DFT-HSE06 gives a vacant O site near the interface of SiO₂ on both polar faces of Al₀.₂₅Ga₀.₇₅N (a-SiO₂, 1.0 Å from interface 1 on metal-polar Al₀.₂₅Ga₀.₇₅N(0001), 1 Al + 1 Si nearest neighbours) (remark: one site in one model; a metastable level; this method missed its lab check; includes rebonding) a trap energy E_T − E_v in Al₀.₂₅Ga₀.₇₅N band-edge reference, vertical transition +1 → 0 of 3.48 eV, a structural relaxation energy after vertical charging, q = +1 to q = 0 of 1.63 eV, a trap energy E_T − E_v in Al₀.₂₅Ga₀.₇₅N band-edge reference, vertical transition 0 → +1 of 0.37 eV, a structural relaxation energy after vertical charging, q = 0 to q = +1 of 1.49 eV and a ΔQ between the relaxed geometries of charge states +1 and 0 of 3.9 amu^½ Å.